Computed values

When CuAl5 (space group P2/m) (on the lattice of AgAl5) is calculated with WC, the D(E) averaged from about 0.2 eV below to about 0.2 eV above E_F is 0.389 states/eV per atom.